Simulation summary

We ran r²SCAN on Nb$_\text{Zr}$ in Ge$_3$Ta$_2$Zr$_3$ (P6$_3$/mcm) (1 in every 12 substituted) and found that its substitutional energy is 0.94 eV. We ran r²SCAN on copper-site vanadium (next to 4 Al and 4 Cu) in D03 AlCu$_3$ (1 in every 24 substituted) and found that its substitutional energy is 0.75 eV. We ran r2SCAN+rVV10 on Cu$_\text{Au}$ in Au$_3$Co$_2$Ti$_3$ (P$\bar{6}$2m) (1 in every 9 substituted) and found that its substitutional energy is 0.51 eV. When Ta$_\text{V}$ in MoV$_4$Zr (F$\bar{4}$3m) (1 in every 16 substituted) is calculated with MACE-MPA-0 (machine-learned potential), the substitutional energy is 0.30 eV.